{"compound": "amorphous multicomponent oxide with In, Ga and Zn cations in a mole ratio of 10:1:1", "system": "In atom (bonded to 5 O and 1 H; to 5 O without the defect; 2.20 Å from the defect) at interstitial H (charge -1; as H on metal; nearest metals In at 1.9 Å, In at 2.2 Å, Ga at 2.9 Å, Zn at 2.9 Å and In at 3.1 Å)", "method": "LAK on r²SCAN geometries", "remark": "such values missed their lab check, which had only other elements; a learned potential made the glass; usually not the lowest form at this charge", "quadrupole coupling C_Q of ¹¹⁵In [MHz]": -185}
{"compound": "indium zinc oxide (amorphous, 1 In per 2 Zn)", "system": "In atom (neighbours O at 2.11, 2.11, 2.14 and 2.19 Å; H at 1.88 Å; nearest metal Zn at 2.88 Å; 1.88 Å from the defect) at interstitial H (charge -1; as H on metal; nearest metals In at 1.9 Å, Zn at 2.0 Å, In at 2.2 Å, In at 3.2 Å and In at 3.2 Å)", "method": "r2SCAN", "remark": "such values missed their lab check, which had only other elements; a learned potential made the glass; usually not the lowest form at this charge", "quadrupole coupling C_Q of ¹¹⁵In [MHz]": 248, "field-gradient asymmetry η": 0.56}
{"compound": "amorphous multicomponent oxide with In, Ga and Zn cations in a mole ratio of 3:1:1", "system": "In atom (bonded to 6 O at 2.05 to 2.38 Å), no defects, quench #8", "method": "r²SCAN with semicore states", "remark": "such values missed their lab check, which had only other elements; a learned potential made the glass", "quadrupole coupling C_Q of ¹¹⁵In [MHz]": 196}
{"compound": "indium gallium oxide (amorphous, 2 In per 1 Ga)", "system": "In atom (bonded to 7 O at 2.10 to 2.52 Å), no defects, quench #4", "method": "r²SCAN with semicore states", "remark": "such values missed their lab check, which had only other elements; a learned potential made the glass", "quadrupole coupling C_Q of ¹¹⁵In [MHz]": -244}
{"compound": "indium gallium oxide (amorphous, 1 In per 2 Ga)", "system": "In atom (bonded to 5 O at 2.01 to 2.56 Å), no defects, quench #5", "method": "LAK on r²SCAN geometries", "remark": "such values missed their lab check, which had only other elements; a learned potential made the glass", "quadrupole coupling C_Q of ¹¹⁵In [MHz]": 385}
{"compound": "amorphous multicomponent oxide with In, Ga and Zn cations in a mole ratio of 1:2:1", "system": "In atom (bonded to 5 O; 3.82 Å from the defect) at interstitial H (charge -1; as H on metal; nearest metals Ga at 1.6 Å, In at 2.1 Å, Zn at 2.9 Å, Zn at 3.4 Å and Zn at 3.4 Å)", "method": "HSE06 on r²SCAN geometries", "remark": "such values missed their lab check, which had only other elements; a learned potential made the glass; usually not the lowest form at this charge; includes a lasting rearrangement of the glass", "quadrupole coupling C_Q of ¹¹⁵In [MHz]": -270}
{"compound": "indium zinc oxide (amorphous, 5 In per 1 Zn)", "system": "In atom (bonded to 5 O; to 6 O without the defect; 3.30 Å from the defect) at interstitial H (charge -1; as H on metal; nearest metals Zn at 1.7 Å, In at 2.2 Å, In at 2.4 Å, Zn at 3.1 Å and In at 3.1 Å)", "method": "r2SCAN", "remark": "such values missed their lab check, which had only other elements; a learned potential made the glass; usually not the lowest form at this charge; includes a lasting rearrangement of the glass; the sign means little, as η is near 1", "quadrupole coupling C_Q of ¹¹⁵In [MHz]": -243, "field-gradient asymmetry η": 0.99}
{"compound": "amorphous In-Ga oxide (In:Ga = 3:1)", "system": "In atom (with a share of the trapped electrons; neighbours O at 2.11, 2.21, 2.23 and 2.24 Å; nearest metal In at 2.81 Å; 2.28 Å from the defect) at an O vacancy holding one H (charge -1; as H on metal; the missing O was bonded to 4 In; nearest metals In at 2.0 Å, In at 2.3 Å, In at 2.3 Å, In at 2.3 Å and In at 3.6 Å)", "method": "LAK on r²SCAN geometries", "remark": "such values missed their lab check, which had only other elements; a learned potential made the glass; it may ionize in a larger cell; metals trap two of the electrons, and in HSE06 such forms are almost never as stable as charge +1; the sign means little, as η is near 1", "quadrupole coupling C_Q of ¹¹⁵In [MHz]": -322, "field-gradient asymmetry η": 0.85}